Calculated properties

We ran detailed balance with unit sticking on optB88-vdW//rev-vdW-DF2 on PtF4_ads on platinum (111) (remark: the same calculation in rev-vdW-DF2 missed its lab check on binding energies) and found that its log10 of the thermal desorption rate constant k_des in s⁻¹ at 200 °C is -13.0, its log10 of the thermal desorption rate constant k_des in s⁻¹ at 300 °C is -7.8 and its log10 of the thermal desorption rate constant k_des in s⁻¹ at 400 °C is -4.3.

We ran r²SCAN with a full core hole on an O atom (neighbours Ga at 1.86 Å (which has 4 O), Ga at 1.87 Å (4 O), Ga at 1.92 Å (4 O); 2.07 Å from the defect) at an O vacancy (charge +2; the missing O was bonded to 3 Ga; nearest metals Ga at 2.1 Å, Ga at 2.2 Å, Ga at 3.0 Å, Ga at 3.1 Å and Ga at 3.3 Å) in a-Ga2O3 (spectral broadening 1 eV, measured ZnO peak used as the energy calibration standard) (remark: not checked against measurements; a learned potential made the glass) and found that its peak absorption cross section at the oxygen K edge (1st peak out of 2) is 1.48 Mb and its O K-edge XANES peak height (absolute cross section, 2nd of 2 peaks) is 1.01 Mb.